At the harmonic transition-state theory on RPBE//rev-vdW-DF2 level, *AlHCl2 → *AlHCl + *Cl over Co(0001) (remark: a bond is so stretched that an adsorbate may be little more than its pieces; the saddle has no imaginary mode on a rigid slab) shows a log10(k1/s⁻¹), forward step, T = 200 °C of 11.9, a log10(k1/s⁻¹), forward step, T = 300 °C of 12.0 and a log10(k1/s⁻¹), forward step, T = 400 °C of 12.0.
According to PBEsol ΔSCF on r2SCAN geometries, a Mo atom (bonded to 1 O at 2.10 Å, 1 C at 2.28 Å and 8 Mo at 2.61 to 3.26 Å; bonded to the added C; in the electrode's outer plane) at C on O's site (0.9 Å outside the electrode's outer plane) in a stack of amorphous Al2O3 between Mo(110) electrodes with 6.2 more O per nm² (remark: atoms' shifts narrowly missed their lab check; one small model of the interface; the stack has a lower, rebuilt form; includes a wider rearrangement of the stack; atoms move off their sites) has a Mo 3d5/2 XPS peak position in binding energy (EF = 0, calibrated to one measured peak) of 228.16 eV, a Mo 3d CLS vs. the average BE in the defect-free electrode interior of 0.03 eV, an initial-state (IS) core-level shift ΔEIS of Mo 3d, with the mean binding energy inside the electrode of the defect-free system taken as zero of 0.16 eV and a core-hole relaxation part of the Mo 3d chemical shift with respect to the average line inside the electrode in the pristine structure of -0.13 eV.
According to B2GP-PLYP-D3(BJ)//ωB97X-D3(BJ), the gas-phase dissociative ionization e⁻ + AsMe2(NiPr2) → AsMe(NiPr2) + CH3⁺ + 2 e⁻ (remark: not checked against measurements) has a thermodynamic threshold energy at 0 K of 12.32 eV.
According to LAK with a full core hole on r2SCAN geometries, an O atom (neighbours Zn at 1.92 Å (which has 4 O), Zn at 1.94 Å (4 O), Zn at 1.99 Å (4 O), Zn at 2.03 Å (4 O)) in amorphous ternary oxide containing gallium and zinc in a mole ratio of 1 to 5 (defect-free, quenched sample 6, 1 eV broadening, energy scale calibrated to ZnO's measured peak) (remark: not checked against measurements; a learned potential made the glass) has a cross section at the 1st of 3 maxima in the O K-edge NEXAFS spectrum of 0.96 Mb, an O K-edge absorption cross section at the 2nd of 3 peaks of 1.07 Mb and an O K-edge XANES intensity at the top of peak 3 of 3 (as a cross section) of 0.43 Mb.
At the BEEF-vdW on rev-vdW-DF2 geometries level, an ordered monolayer of the phosphonic acid C4H11O3P (R-PO(OH)2 → RPO3H* + ½ H2, R = butyl) on bare Ru(10-10) substrate (remark: not checked against measurements; a small difference, which magnifies errors) shows a reaction energy ΔEr per molecule inserted into the monolayer (from 3.49 to 4.36 molecules/nm², negative if downhill) of -2.4 eV.
At the DD-RSH-CAM level, a Nb(Al) center in MgAl2O4 spinel (Fd-3m) shows a shortest Nb–O bond length, q = -1 of 2.18 Å and a magnitude of the Nb displacement from its lattice site for defect charge -1 of 0.00 Å.
According to r2SCAN molecular dynamics, the recoil ejection of Br from the surface of hydroxylated monoclinic HfO2(001), with 7.6 bridging OH per nm², then modified (OH replaced by Br: 0.9 per nm²) (kick along the outward normal to the Br atom, which has 1 Br-Hf bond to the surface and is outermost, 1.06 nm² cell at 0 K, one trajectory after a recoil of 5.766 eV) has a strongest attractive force pulling the bromine atom back towards the surface of 1.34 eV/Å, a vertical rise Δz of Br at maximum force of 0.76 Å, an emission angle with respect to the normal at the moment the bromine escapes the surface of 3 deg, a kinetic energy of Br parallel to the surface at the moment of escape of 0.01 eV, an E_kin of the slab at the instant the ejected Br clears the surface of 0.09 eV and a greatest atomic displacement in the substrate at the instant the recoiling Br escapes of 0.43 Å.
At the r2SCAN+rVV10 level, the reaction Si-H* + W(NtBu)2(NMe2)2 → Si-NMe2* + WH(NtBu)2(NMe2) (ligand's swap with surface hydrogen) on Si(100)-(2×1), with one H on each dimer atom (1.18 nm² cell) (remark: so low a frequency is only rough) shows a lower limit of the transition-state imaginary vibrational frequency of 78 1/cm.